Calculated properties

Q: What does HISS give for an O vacancy near the interface of nitrided SiO2 on Si(001) (1.1 Å into the Si from interface 1, total charge 0, reaction: Si-Si + H2 → Si-H + H-Si) (remark: one path at one site in one model; not checked against measurements)?
A: The energy of the initial state with respect to the neutral site plus free H2 is 0.57 eV, the saddle-point energy relative to the neutral site and H2 at infinite separation is 2.59 eV and the final-state energy relative to the isolated neutral site and gas-phase H2 is 0.60 eV.

Q: What does r2SCAN+rVV10 give for regular network Al-O bond near the interface of a-InGa3Zn2O8 with an a-Al2O3 overlayer (0.8 Å into the amorphous Al2O3 from interface 2, total charge 0, reaction: Al-O + H2 → Al-H + H-O) (remark: one path at one site in one model; not checked against measurements)?
A: The energy of the initial state with respect to the neutral site plus free H2 is 0.87 eV, the saddle-point energy relative to the neutral site and H2 at infinite separation is 1.14 eV and the final-state energy relative to the isolated neutral site and gas-phase H2 is 1.00 eV.

Q: What does HSE give for near-interface oxygen vacancy in a-HfO2/a-SiO2 (5.5 Å into the amorphous HfO2 from interface 1, total charge 0, reaction: the O vacancy + H2 → 2 H on its cations) (remark: one path at one site in one model; not checked against measurements)?
A: The energy of the initial state with respect to the neutral site plus free H2 is 0.49 eV, the saddle-point energy relative to the neutral site and H2 at infinite separation is 0.60 eV and the final-state energy relative to the isolated neutral site and gas-phase H2 is -1.69 eV.

Q: What does HISS give for regular network Al-O bond near the interface of a-InGaZnO4 with an a-Al2O3 overlayer (0.8 Å into the amorphous Al2O3 from interface 2, total charge 0, reaction: Al-O + H2 → Al-H + H-O) (remark: one path at one site in one model; not checked against measurements)?
A: The energy of the initial state with respect to the neutral site plus free H2 is 0.70 eV and the saddle-point energy relative to the neutral site and H2 at infinite separation is 1.39 eV.

Task: estimate the r²SCAN result for regular network In-O bond near the interface of a-InGaZn4O7 with an a-HfO2 overlayer (0.7 Å into the amorphous InGaZn4O7 from interface 2, total charge 0, reaction: In-O + H2 → In-H + H-O) (remark: one path at one site in one model; not checked against measurements).
Answer: energy of the initial state with respect to the neutral site plus free H2 0.11 eV, saddle-point energy relative to the neutral site and H2 at infinite separation 1.56 eV and final-state energy relative to the isolated neutral site and gas-phase H2 0.25 eV

Q: What does HSE06+D3(BJ) give for a regular B-N bond near the interface of h-BN on monolayer WSe2 (1.9 Å into the h-BN from interface 1, total charge 0, reaction: among the atoms of B-N + H2, a step that breaks H-H and forms B-H and N-H) (remark: one path at one site in one model; may include a change elsewhere in the stack; not checked against measurements)?
A: The energy of the initial state with respect to the neutral site plus free H2 is 1.15 eV and the final-state energy relative to the isolated neutral site and gas-phase H2 is 2.46 eV.

Task: estimate the r2SCAN+rVV10 result for near-interface oxygen vacancy in a-HfO2/a-InGa3Zn2O8 (2.5 Å into the amorphous InGa3Zn2O8 from interface 1, total charge 0, reaction: the O vacancy + H2 → 2 H on its cations) (remark: one path at one site in one model; not checked against measurements).
Answer: energy of the initial state with respect to the neutral site plus free H2 0.28 eV, saddle-point energy relative to the neutral site and H2 at infinite separation 1.73 eV and final-state energy relative to the isolated neutral site and gas-phase H2 0.35 eV

Task: estimate the RPBE result for V_O near the interface of an amorphous Al2O3 layer on bixbyite In2O3(001) (4.8 Å into the bixbyite In2O3 from interface 2, total charge 0, reaction: the O vacancy + H2 → 2 H on its cations) (remark: one path at one site in one model; not checked against measurements).
Answer: energy of the initial state with respect to the neutral site plus free H2 1.79 eV, saddle-point energy relative to the neutral site and H2 at infinite separation 2.49 eV and final-state energy relative to the isolated neutral site and gas-phase H2 1.29 eV

Task: estimate the RPBE result for a regular Al-O bond near the interface of Al2O3 on As-terminated In0.5Ga0.5As(001) (1.0 Å into the amorphous Al2O3 from interface 1, the upper As-terminated (001) face of In0.5Ga0.5As against Al2O3, total charge 0, reaction: Al-O + H2 → Al-H + H-O) (remark: one path at one site in one model; the bonds that change differ from those named; not checked against measurements).
Answer: energy of the initial state with respect to the neutral site plus free H2 0.43 eV, saddle-point energy relative to the neutral site and H2 at infinite separation 2.64 eV and final-state energy relative to the isolated neutral site and gas-phase H2 2.31 eV

Q: What does HSE give for regular network In-O bond near the interface of a-In3GaZn2O8 with an a-HfO2 overlayer (2.3 Å into the amorphous In3GaZn2O8 from interface 1, total charge 0, reaction: In-O + H2 → In-H + H-O) (remark: one path at one site in one model; the bonds that change differ from those named; not checked against measurements)?
A: The energy of the initial state with respect to the neutral site plus free H2 is 0.54 eV, the saddle-point energy relative to the neutral site and H2 at infinite separation is 1.59 eV and the final-state energy relative to the isolated neutral site and gas-phase H2 is 1.19 eV.

Task: estimate the HSE result for a regular Si-N bond near the interface of Si2N2O on Si(001) (2.2 Å into the amorphous Si2N2O from interface 1, total charge 0, reaction: Si-N + H2 → Si-H + H-N) (remark: one path at one site in one model; not checked against measurements).
Answer: energy of the initial state with respect to the neutral site plus free H2 0.77 eV, saddle-point energy relative to the neutral site and H2 at infinite separation 1.66 eV and final-state energy relative to the isolated neutral site and gas-phase H2 -0.12 eV

Task: estimate the HSE result for near-interface oxygen vacancy in a-ZrO2/a-SiO2 (5.4 Å into the amorphous SiO2 from interface 1, total charge 0, reaction: Si-Si + H2 → Si-H + H-Si) (remark: one path at one site in one model; may include a change elsewhere in the stack; not checked against measurements).
Answer: energy of the initial state with respect to the neutral site plus free H2 0.52 eV, saddle-point energy relative to the neutral site and H2 at infinite separation 2.95 eV and final-state energy relative to the isolated neutral site and gas-phase H2 0.54 eV

Task: estimate the r²SCAN result for a regular Hf-O bond near the interface of HfO2/nitrided SiO2 on Si(001) (1.1 Å into the amorphous SiO2 from interface 2, the first interface of SiO2 with HfO2, total charge 0, reaction: Hf-O + H2 → Hf-H + H-O) (remark: one path at one site in one model; the bonds that change differ from those named; an end point may not be fully relaxed; not checked against measurements).
Answer: energy of the initial state with respect to the neutral site plus free H2 0.08 eV, saddle-point energy relative to the neutral site and H2 at infinite separation 2.58 eV and final-state energy relative to the isolated neutral site and gas-phase H2 1.81 eV

Q: What does r²SCAN give for V_O near the interfaces of SiO2 on the two polar faces of 4H-SiC (5.2 Å into the amorphous SiO2 from interface 1, the Si face, (0001), of 4H-SiC against SiO2, total charge 0, reaction: Si-Si + H2 → Si-H + H-Si) (remark: one path at one site in one model; not checked against measurements)?
A: The energy of the initial state with respect to the neutral site plus free H2 is 0.08 eV, the saddle-point energy relative to the neutral site and H2 at infinite separation is 2.08 eV and the final-state energy relative to the isolated neutral site and gas-phase H2 is -1.19 eV.

Q: What does r2SCAN+rVV10 give for regular network Hf-O bond near the interface of a-In2O3 with an a-HfO2 overlayer (2.0 Å into the amorphous HfO2 from interface 1, total charge 0, reaction: Hf-O + H2 → Hf-H + H-O) (remark: one path at one site in one model; may include a change elsewhere in the stack; not checked against measurements)?
A: The energy of the initial state with respect to the neutral site plus free H2 is 0.61 eV, the saddle-point energy relative to the neutral site and H2 at infinite separation is 1.43 eV and the final-state energy relative to the isolated neutral site and gas-phase H2 is 0.92 eV.

Task: estimate the r2SCAN+rVV10 result for an O vacancy near the interface of amorphous Al2O3 on amorphous InGaZn4O7 (0.2 Å into the amorphous InGaZn4O7 from interface 2, total charge 0, reaction: the O vacancy + H2 → 2 H on its cations) (remark: one path at one site in one model; not checked against measurements).
Answer: energy of the initial state with respect to the neutral site plus free H2 0.19 eV, saddle-point energy relative to the neutral site and H2 at infinite separation 1.04 eV and final-state energy relative to the isolated neutral site and gas-phase H2 -0.01 eV

Task: estimate the HISS result for a regular Si-O bond near the interface of SiO2 on the polar faces of GaN (1.3 Å into the amorphous SiO2 from interface 1, the Ga face, (0001), of GaN against SiO2, total charge 0, reaction: among the atoms of Si-O + H2, a step that breaks Ga-O and H-H and forms Ga-H and O-H) (remark: one path at one site in one model; not checked against measurements).
Answer: energy of the initial state with respect to the neutral site plus free H2 0.02 eV and final-state energy relative to the isolated neutral site and gas-phase H2 0.09 eV

Task: estimate the r²SCAN result for regular network Al-O bond near the interface of a-In3GaZn2O8 with an a-Al2O3 overlayer (2.8 Å into the amorphous Al2O3 from interface 2, total charge 0, reaction: Al-O + H2 → Al-H + H-O) (remark: one path at one site in one model; not checked against measurements).
Answer: energy of the initial state with respect to the neutral site plus free H2 1.40 eV and saddle-point energy relative to the neutral site and H2 at infinite separation 1.99 eV

Q: What does r2SCAN+rVV10 give for regular network Al-O bond near the interface of a-Al2O3 with an a-ZrO2 overlayer (1.0 Å into the amorphous Al2O3 from interface 1, total charge 0, reaction: Al-O + H2 → Al-H + H-O) (remark: one path at one site in one model; not checked against measurements)?
A: The energy of the initial state with respect to the neutral site plus free H2 is 1.68 eV, the saddle-point energy relative to the neutral site and H2 at infinite separation is 2.01 eV and the final-state energy relative to the isolated neutral site and gas-phase H2 is 1.75 eV.

Q: What does HISS give for oxygen vacancy near the interface of germanium (001) with Al2O3 (0.4 Å into the amorphous Al2O3 from interface 1, the upper (001) face of Ge against Al2O3, total charge 0, reaction: among the atoms of the O vacancy + H2, a step that breaks Ge-H, Ge-H and Al-O and forms Ge-H, Ge-H, Ge-O, O-Al, Al-O and Al-H) (remark: one path at one site in one model; not checked against measurements)?
A: The energy of the initial state with respect to the neutral site plus free H2 is 0.36 eV and the final-state energy relative to the isolated neutral site and gas-phase H2 is 1.11 eV.

Task: estimate the HISS result for model 2 of the a-SiO2/a-InGaZnO4 interface with a nearby oxygen vacancy (6.6 Å into the amorphous InGaZnO4 from interface 1, total charge 0, reaction: the O vacancy + H2 → 2 H on its cations) (remark: one path at one site in one model; not checked against measurements).
Answer: energy of the initial state with respect to the neutral site plus free H2 0.48 eV, saddle-point energy relative to the neutral site and H2 at infinite separation 1.77 eV and final-state energy relative to the isolated neutral site and gas-phase H2 -0.43 eV

Q: What does r²SCAN give for an O vacancy near the interface of amorphous Al2O3 on amorphous SiO2 (1.2 Å into the amorphous Al2O3 from interface 1, total charge 0, reaction: the O vacancy + H2 → 2 H on its cations) (remark: one path at one site in one model; not checked against measurements)?
A: The energy of the initial state with respect to the neutral site plus free H2 is 1.24 eV, the saddle-point energy relative to the neutral site and H2 at infinite separation is 1.49 eV and the final-state energy relative to the isolated neutral site and gas-phase H2 is -1.21 eV.

Q: What does HSE06+D3(BJ) give for an O vacancy near the interface of amorphous SiO2 on single-layer MoS2 (2.5 Å into the amorphous SiO2 from interface 1, total charge 0, reaction: Si-Si + H2 → Si-H + H-Si) (remark: one path at one site in one model; an end point may not be fully relaxed; not checked against measurements)?
A: The energy of the initial state with respect to the neutral site plus free H2 is -0.18 eV, the saddle-point energy relative to the neutral site and H2 at infinite separation is 1.77 eV and the final-state energy relative to the isolated neutral site and gas-phase H2 is -1.74 eV.

Q: What does HISS give for an O vacancy near the interface of Al2O3 on Ga-terminated GaAs(001) (0.1 Å into the amorphous Al2O3 from interface 1, the upper cation-terminated (001) face of GaAs against Al2O3, total charge 0, reaction: the O vacancy + H2 → 2 H on its cations) (remark: one path at one site in one model; not checked against measurements)?
A: The energy of the initial state with respect to the neutral site plus free H2 is 0.50 eV, the saddle-point energy relative to the neutral site and H2 at infinite separation is 0.72 eV and the final-state energy relative to the isolated neutral site and gas-phase H2 is -0.85 eV.